Compound  System  Method  Remark  Result
Mn substituting for Ru at the coincidence interface of RuAl(110) with O-terminated α-quartz SiO2(0001)  one solute atom per 1.26 nm², matched at 10:6 surface cells, rotated by 0°, SiO2 strained by 1.1% and -1%  r²SCAN  not checked against measurements; an idealized interface, with no sites tried inside the SiO2; the partner has distorted; the host has moments that may be an artifact; the interface was relaxed in a higher electronic state; the conductor would break within itself first; the fracture surfaces are metastable; the bare oxygen-rich face may have a lower form  energy to move a solute from a substitutional site in bulk RuAl to the RuAl fracture surface (negative if bound) -0.88 eV
Al_Ru substitutional defect at the coincidence-site interface of RuAl(110) and cubic (3C) SiC(111) with Si termination  interface supercell with 13:20 surface cells, twist 16.1°, SiC strain components 0.8% and -1.3%, 1 antisite atom per 1.64 nm²  r²SCAN  not checked against measurements; an idealized interface, with no sites tried inside the SiC; the host has moments that may be an artifact; includes a transfer of charge that parted faces wouldn't have  free-surface segregation energy from a substitutional site in bulk RuAl (negative if bound) (antisite atom on the SiC fracture surface) -0.39 eV
Mn substituting for Ru at the coincidence interface of RuAl(110) with Ta-terminated WC-type TaN(0001)  one solute atom per 1.51 nm², matched at 6:10 surface cells, rotated by 24.7°, TaN strained by 1.6% and -0.5%  r²SCAN  not checked against measurements; an idealized interface, with no sites tried inside the TaN; the host has moments that may be an artifact; the conductor would break within itself first  energy to move a solute from a substitutional site in bulk RuAl to the RuAl fracture surface (negative if bound) -0.54 eV